Ir2Rh (001) surface in I41/amd, 11.4-Å-thick slab by r²SCAN => specific surface energy 2.89 J/m²
RhCo3 (311) surface in Pm-3m, 5.4-Å-thick slab by BLYP => electronic DOS in a window of about ±0.2 eV centered on the Fermi energy 1.347 states/eV per atom, spin polarization ratio near the Fermi energy -55.57 %, maximum atom-resolved spin moment 1.905 Bohr magnetons
CsNiC2N2Br in I4/mmm by r2SCANh => theoretical bandgap 2.87 eV
TiPdAl in P63/mmc by EAM (force field) => bulk modulus 93 GPa
Ca3Ag4Al7 in P-1 by r2SCAN+rVV10 => electronic DOS in a window of about ±0.4 eV centered on the Fermi energy 0.355 states/eV per atom
ZrFeOs2B2 in Cmmm by PBEsol (remark: doubtful: the cell and its end members may not have kept one structure) => mixing enthalpy with respect to P6/mmm ZrFe3B2 and P6/mmm ZrOs3B2 -9.403 meV/atom
MoSSe in Pmmn by HSE06+D3 => unit-cell edge length a 3.198 angstrom, cell parameter along the b axis 12.85 angstrom, c-axis length 5.532 angstrom, density 6.049 g/cc, mean distance to the closest neighbouring atom 2.420 angstrom, average spacing between adjacent layers 6.424 angstrom
MnAlF5 in Cmcm, Ge_{Al}, 1 out of 6 by GW (G0W0@r2SCAN) (remark: doubtful: the run may have ended in a false, metastable or unconverged electronic or spin state) => theoretical largest energy gap near the Fermi level 3.011 eV, theoretical E_LUMO − E_HOMO 3.011 eV
In4S3Se3 in C2, (100) surface, 19.6 Å film by r²SCAN => CBM depth below vacuum 5.39 eV
Sc2W2C3 in C2/m by r²SCAN => E_form -0.57 eV atom⁻¹
Pt2Pd7 in P-31m by EAM (force field) => single-crystal elastic constant C44 50.99 GPa, VRH Poisson's ratio 0.373, polycrystalline P-wave velocity 4.534 km/s, polycrystalline transverse sound velocity 2.040 km/s, elastic Debye temperature θD 280.0 K
A15 V3Pt in Pm-3n, W substituting for V, 1 in 24 by MACE-MPA-0 (machine-learned potential) => substitutional energy 0.34 eV
SrSn2 in P-3m1, Pb_{Sn}, 1 out of 18 by LDA => substitutional energy 0.27 eV
TaV2Co5 in Cmmm by PET-OMat-S (machine-learned potential) => average volume per atom 12.0 Å³/atom
SrRhAuGa2 in P4/nmm by PBEsol => lowest zone-center optical phonon frequency (negative if imaginary) 52.34 cm-1
ordered Sc0.5In0.5N (010) surface in Pmc21, 12.2-Å-thick slab by LDA => E_vac − E_VBM 5.56 eV
CaF2 in Fm-3m, Nb substituting for Ca, 1 in 8 by GAM => substitutional energy 7.29 eV
Sr2CuO3 in Immm, Cl_{O} (next to 2 Cu), 1 out of 15 by HISS (remark: doubtful: the cell isn't fully relaxed) => electronic DOS in a window of about ±0.4 eV centered on the Fermi energy 0.002 states/eV per atom
ZrAu2Al (110) surface in Fm-3m, 7.0-Å-thick slab by r2SCAN+SOC => theoretical bandgap 0.00 eV
ordered MoVS3.5Se0.5 in P3m1, Sc_{Mo} (site 1 of 2), 1 out of 6 by LDA (remark: doubtful: it includes the strain energy of another functional's geometry) => substitutional energy 0.36 eV
Zr4SnSe10, isolated sheet by r²SCAN => unit-cell edge length a 3.812 angstrom, cell parameter along the b axis 33.19 angstrom, thickness between the outermost atoms 3.474 angstrom
KRhSe2 in R3m by SevenNet-l3i5 (machine-learned potential) => E_form -0.70 eV atom⁻¹
Zr8Si (001) surface in I4/mmm, 4.2-Å-thick slab by r²SCAN => electronic DOS in a window of about ±0.2 eV centered on the Fermi energy 1.143 states/eV per atom
ZrTa2C3 (010) surface in C2/c, 4.8-Å-thick slab by PET-OMat-S (machine-learned potential) => specific surface energy 2.89 J/m²
ScAl2Si in P4/mmm, Ge_{Al}, 1 out of 16 by PBEsol => electronic DOS in a window of about ±0.4 eV centered on the Fermi energy 0.403 states/eV per atom
LiLa2FeO6 in R-3, S substituting for O, 1 in 24 by PBEsol+U (remark: not the ground state) => net spin magnetization integrated over the cell 12 Bohr magnetons, maximum atom-resolved spin moment 2.845 Bohr magnetons
PtPd2Cu9 in P4/mmm, V_{Cu}^0 (site 1 of 4), 48-atom supercell, referenced to the pure elements by PBEsol => ΔEf 1.53 eV
Mg2ZnS2Se in I4mm by PBEsol (remark: doubtful) => effective mass of electrons 0.38 mₑ
Ni4Au2Sn7 in C2/m by r2SCAN+rVV10 (remark: doubtful: it includes the strain energy of another functional's geometry) => E_form -0.19 eV atom⁻¹
Au4Sn3 in I-43d, Sb_{Sn}, 1 out of 12 by PBEsol => electronic DOS in a window of about ±0.4 eV centered on the Fermi energy 0.362 states/eV per atom
Rb2PtTe2 in C2/m, Li_{Pt}, 1 out of 7 by r2SCAN+rVV10 (remark: doubtful: it includes the strain energy of another functional's geometry) => substitutional energy -0.01 eV
Pd3Cu7 in P-1 by PBEsol => electronic DOS in a window of about ±0.4 eV centered on the Fermi energy 0.390 states/eV per atom